First-principles data

r²SCAN predicts that MnCr2Se2S2 (F-43m) (evaluated at temperature T = 600 K) has a phonon frequency below which 50% of the heat is carried for a grain size of 100 nm of 59 1/cm and a phonon frequency below which 90% of the heat is carried for a grain size of 100 nm of 129 1/cm.
r²SCAN gives Cu2GaAlSe4 (I-4) (evaluated at temperature T = 300 K) a phonon frequency below which 50% of the heat is carried for a grain size of 100 nm of 47 1/cm and a phonon frequency below which 90% of the heat is carried for a grain size of 100 nm of 97 1/cm.
r²SCAN+rVV10 gives Y4TeSe5 (C2/m) (at 600 K) a phonon frequency below which 50% of the heat is carried for a grain size of 100 nm of 55 1/cm and a phonon frequency below which 90% of the heat is carried for a grain size of 100 nm of 136 1/cm.
r²SCAN+rVV10 predicts that Y3Au3Bi4 (I-43d) (evaluated at temperature T = 300 K) has a phonon frequency below which 50% of the heat is carried for a grain size of 100 nm of 28 1/cm and a phonon frequency below which 90% of the heat is carried for a grain size of 100 nm of 77 1/cm.
r²SCAN predicts that AuOCl (R-3) (at 300 K) has a phonon frequency below which 50% of the heat is carried for a grain size of 100 nm of 34 1/cm and a phonon frequency below which 90% of the heat is carried for a grain size of 100 nm of 102 1/cm.
r²SCAN predicts that AgCrZrS4 (Imma) (evaluated at temperature T = 300 K) has a phonon frequency below which 50% of the heat is carried for a grain size of 100 nm of 51 1/cm and a phonon frequency below which 90% of the heat is carried for a grain size of 100 nm of 189 1/cm.
r²SCAN gives TaRuSb (F-43m) (at 300 K) a phonon frequency below which 50% of the heat is carried for a grain size of 100 nm of 97 1/cm and a phonon frequency below which 90% of the heat is carried for a grain size of 100 nm of 167 1/cm.
r²SCAN gives AuGeSiP3 (Cm) (at 300 K) a phonon frequency below which 50% of the heat is carried for a grain size of 100 nm of 82 1/cm and a phonon frequency below which 90% of the heat is carried for a grain size of 100 nm of 190 1/cm.
r²SCAN predicts that La4Zr3O12 (P-1) (evaluated at temperature T = 600 K) has a phonon frequency below which 50% of the heat is carried for a grain size of 100 nm of 64 1/cm and a phonon frequency below which 90% of the heat is carried for a grain size of 100 nm of 200 1/cm.
r²SCAN+U gives MnRh2O4 (Fd-3m) (evaluated at temperature T = 600 K) a phonon frequency below which 50% of the heat is carried for a grain size of 100 nm of 110 1/cm and a phonon frequency below which 90% of the heat is carried for a grain size of 100 nm of 245 1/cm.
r²SCAN+rVV10 gives SrLa2Se4 (Fd-3m) (evaluated at temperature T = 300 K) a phonon frequency below which 50% of the heat is carried for a grain size of 100 nm of 37 1/cm and a phonon frequency below which 90% of the heat is carried for a grain size of 100 nm of 123 1/cm.
r²SCAN predicts that ordered GeTe0.5S0.5 (P21/m) (evaluated at temperature T = 300 K) has a phonon frequency below which 50% of the heat is carried for a grain size of 100 nm of 51 1/cm and a phonon frequency below which 90% of the heat is carried for a grain size of 100 nm of 106 1/cm.
r²SCAN predicts that SrCu2O3 (Cmmm) (evaluated at temperature T = 600 K) has a phonon frequency below which 50% of the heat is carried for a grain size of 100 nm of 97 1/cm and a phonon frequency below which 90% of the heat is carried for a grain size of 100 nm of 278 1/cm.
r²SCAN+rVV10 predicts that Sc2CF2 (P-3m1) (evaluated at temperature T = 300 K) has a phonon frequency below which 50% of the heat is carried for a grain size of 100 nm of 142 1/cm and a phonon frequency below which 90% of the heat is carried for a grain size of 100 nm of 294 1/cm.
r²SCAN+rVV10 gives K2Te3 (Pnma) (evaluated at temperature T = 300 K) a phonon frequency below which 50% of the heat is carried for a grain size of 100 nm of 27 1/cm and a phonon frequency below which 90% of the heat is carried for a grain size of 100 nm of 59 1/cm.
r²SCAN predicts that BaTi2O5 (Pnma) (at 600 K) has a phonon frequency below which 50% of the heat is carried for a grain size of 100 nm of 81 1/cm and a phonon frequency below which 90% of the heat is carried for a grain size of 100 nm of 531 1/cm.
r²SCAN+rVV10 gives Ba2VSe4 (P21/m) (evaluated at temperature T = 300 K) a phonon frequency below which 50% of the heat is carried for a grain size of 100 nm of 38 1/cm and a phonon frequency below which 90% of the heat is carried for a grain size of 100 nm of 188 1/cm.
r²SCAN+rVV10 predicts that Pt2Se3S (P-3m1) (at 300 K) has a phonon frequency below which 50% of the heat is carried for a grain size of 100 nm of 73 1/cm and a phonon frequency below which 90% of the heat is carried for a grain size of 100 nm of 136 1/cm.
r²SCAN gives ZnAlON (Pca21) (evaluated at temperature T = 300 K) a phonon frequency below which 50% of the heat is carried for a grain size of 100 nm of 163 1/cm and a phonon frequency below which 90% of the heat is carried for a grain size of 100 nm of 339 1/cm.
r²SCAN gives Ca2N2F (C2/c) (evaluated at temperature T = 300 K) a phonon frequency below which 50% of the heat is carried for a grain size of 100 nm of 102 1/cm and a phonon frequency below which 90% of the heat is carried for a grain size of 100 nm of 223 1/cm.
r²SCAN gives ZrNiSn half-Heusler (evaluated at temperature T = 300 K) a phonon frequency below which 50% of the heat is carried for a grain size of 100 nm of 110 1/cm and a phonon frequency below which 90% of the heat is carried for a grain size of 100 nm of 180 1/cm.
r²SCAN predicts that K2SrP4O12 (I-4) (evaluated at temperature T = 600 K) has a phonon frequency below which 50% of the heat is carried for a grain size of 100 nm of 47 1/cm and a phonon frequency below which 90% of the heat is carried for a grain size of 100 nm of 518 1/cm.
r²SCAN+rVV10 gives Au2InSbSe4 (P1) (at 300 K) a phonon frequency below which 50% of the heat is carried for a grain size of 100 nm of 19 1/cm and a phonon frequency below which 90% of the heat is carried for a grain size of 100 nm of 68 1/cm.
r²SCAN+U predicts that CaMnSnO4 (Imma) (evaluated at temperature T = 600 K) has a phonon frequency below which 50% of the heat is carried for a grain size of 100 nm of 69 1/cm and a phonon frequency below which 90% of the heat is carried for a grain size of 100 nm of 263 1/cm.
r²SCAN gives Mn2InCr3Se8 (R-3m) (evaluated at temperature T = 300 K) a phonon frequency below which 50% of the heat is carried for a grain size of 100 nm of 54 1/cm and a phonon frequency below which 90% of the heat is carried for a grain size of 100 nm of 135 1/cm.
r²SCAN gives BaMg2S3 (Immm) (evaluated at temperature T = 600 K) a phonon frequency below which 50% of the heat is carried for a grain size of 100 nm of 124 1/cm and a phonon frequency below which 90% of the heat is carried for a grain size of 100 nm of 276 1/cm.
r²SCAN+U predicts that Mn4Nb2O9 (P-3c1) (at 600 K) has a phonon frequency below which 50% of the heat is carried for a grain size of 100 nm of 71 1/cm and a phonon frequency below which 90% of the heat is carried for a grain size of 100 nm of 199 1/cm.
r²SCAN+rVV10 gives CmHBr2 (P63/mmc) (at 300 K) a phonon frequency below which 50% of the heat is carried for a grain size of 100 nm of 60 1/cm and a phonon frequency below which 90% of the heat is carried for a grain size of 100 nm of 102 1/cm.
r²SCAN predicts that Zn3Se2S (Cc) (evaluated at temperature T = 600 K) has a phonon frequency below which 50% of the heat is carried for a grain size of 100 nm of 54 1/cm and a phonon frequency below which 90% of the heat is carried for a grain size of 100 nm of 120 1/cm.
r²SCAN+rVV10 predicts that BaSr2As4 (Fdd2) (evaluated at temperature T = 600 K) has a phonon frequency below which 50% of the heat is carried for a grain size of 100 nm of 36 1/cm and a phonon frequency below which 90% of the heat is carried for a grain size of 100 nm of 84 1/cm.
r²SCAN+rVV10 predicts that LiOH·H2O (C2/m) (evaluated at temperature T = 300 K) has a phonon frequency below which 50% of the heat is carried for a grain size of 100 nm of 108 1/cm and a phonon frequency below which 90% of the heat is carried for a grain size of 100 nm of 237 1/cm.
r²SCAN gives BaRuTeO6 (P312) (evaluated at temperature T = 300 K) a phonon frequency below which 50% of the heat is carried for a grain size of 100 nm of 69 1/cm and a phonon frequency below which 90% of the heat is carried for a grain size of 100 nm of 231 1/cm.